Compound	System	Method	Remark	Decadic logarithm of the uptake rate ratio r(Cu(111))/r(SiOCH) at 250 °C	Decadic logarithm of the uptake rate ratio r(Cu(111))/r(SiOCH) at 350 °C
bare Cu(111) versus methylated amorphous SiO2 (SiOCH model) with 2.8 Si-CH3 per nm² and 1.4 OH per nm²	initial uptake of bis(ethylcyclopentadienyl)ruthenium after the inhibitor (tert-butyl)(dimethylamino)dimethylsilane (100 Pa; a full layer wherever it stays), precursor partial pressure 10 Pa	transition-state theory on r2SCAN+rVV10 (no better than guessing on published processes)	this method missed its lab check on sticking probabilities; first steps on ideal surfaces, not a film's selectivity; one patch of a glass that a learned potential made; the slab may have a lower form; this approach missed its lab check on selectivity; uptake on Cu(111) may be too high; uptake on SiOCH may be too high	20.6	16.8